DFT results

At the r2SCAN level, tetragonal P42/nmc ZrO2 with Ti substituting 6.25% of the cations (on a (001) polar-phase template at 0% epitaxial strain, in its own energetically favored orientation, one Zr30Ti2O64 quasirandom configuration) (remark: the same calculation in r2SCAN+rVV10 missed its lab check) shows an energy above the polar Pca2_1 film of 20.7 meV per formula unit.